First-principles data

compound	system	functional	remark	hopping barrier to a neighbouring vacant Ru site [eV]
Ge atom occupying an Ru site in amorphous Ru37Ta37N26	avg. over sites	PBEsol on r²SCAN geometries	not checked against measurements; a learned potential made the glass; some hops end in hardly any well; only 1 site gave a value; sites were chosen for an easy hop of the host's atom	1.27